First-principles data

Q: What does r²SCAN on r²SCAN+rVV10 geometries give for an N atom (in C6H20HfN3O3Zr; bonded to 2 C and Hf; accepting an H bond from O; one of 3 alike) of the adsorbed product of the step Zr-O-H* + Hf(NMe2)4 → Zr-O-Hf(NMe2)3* + HNMe2 (earlier: ZrCl4 binds at O-H and loses Cl as HCl, then H2O replaces the grafted group's Cl with OH, releasing HCl (three times)) on α-cristobalite SiO2(101) surface with 4.9 single silanol groups per nm² (surface concentration Γ = 0.61 nm⁻²) (remark: the product may have lower forms)?
A: The ground-state Bader charge of N is -1.29 e, the atoms-in-molecules (AIM) charge on N with the core vacancy present and its charge counted is -1.20 e, the adsorbate's uptake of Bader electrons in response to core ionisation (overstates the charge transfer) is 0.14 and the range of initial-state N 1s core-level shifts among like atoms (max − min) is 0.14 eV.

Task: estimate the DFT (r2SCAN) result for the V_{N}–B_{Ga} complex in wurtzite gallium nitride (space group P63mc, hexagonal) (in the q = +3 charge state).
Answer: average Bader charge of 3 N atoms 2.0 Å from the defect center -1.82 e, net Bader charge of one gallium atom located 2.9 Å from the centre of the defect 1.64 e, average Bader charge of 2 Ga atoms 3.0 Å from the defect center 1.50 e, net Bader charge of one gallium atom located 3.1 Å from the centre of the defect 1.52 e, average Bader charge of 4 Ga atoms 3.2 Å from the defect center 1.63 e and net Bader charge of one nitrogen atom located 3.4 Å from the centre of the defect -1.58 e

Task: estimate the DFT (r2SCAN) result for a C_{N} center in beta-silicon nitride (+1 charge state, on the 3-fold coordinated N site (N–Si = 1.73 Å)).
Answer: net Bader charge of one nitrogen atom located 1.7 Å from the centre of the defect -1.87 e, average Bader charge of 3 Si atoms 1.9 Å from the defect center 3.01 e, average Bader charge of 3 N atoms 2.7 Å from the defect center -2.31 e, average Bader charge of 3 Si atoms 2.9 Å from the defect center 3.05 e, average Bader charge of 3 N atoms 2.9 Å from the defect center -2.32 e and average Bader charge of 2 N atoms 3.2 Å from the defect center -2.31 e

Q: What does DFT (r2SCAN) give for the H_{i}–H_{i} complex in wurtzite aluminum nitride (charge 0, atom: N with 4 Al at 1.87 to 1.92 Å, 2.1 Å from the defect)?
A: The ground-state Bader charge of N is -2.37 e and the Bader charge difference Δq of N (defective minus pristine crystal) is 0.03 e.